According to transition-state theory on optB88-vdW//r²SCAN+rVV10, the reaction O-H* + RuCpEt(CO)2 → O-Ru(C5H5)(CO)2* + C2H6 (RuCpEt(CO)2 = dicarbonyl(cyclopentadienyl)(ethyl)ruthenium) on amorphous SiO2 with 4.1 OH per nm² (1.45 nm² cell, gas at 10 Pa) (remark: r2SCAN+rVV10 missed its lab check on sticking probabilities; an approximate top, which may be no true saddle; one patch of a glass that a learned potential made; the slab has a lower form) has a log10 of the net rate per site in s⁻¹ at 150 °C, ignoring competing reactions of 1.0, a log10 of the net rate per site in s⁻¹ at 250 °C, ignoring competing reactions of 0.6, a log10 of the net rate per site in s⁻¹ at 350 °C, ignoring competing reactions of 0.4 and a log10 of the net rate per site in s⁻¹ at 450 °C, ignoring competing reactions of 0.2.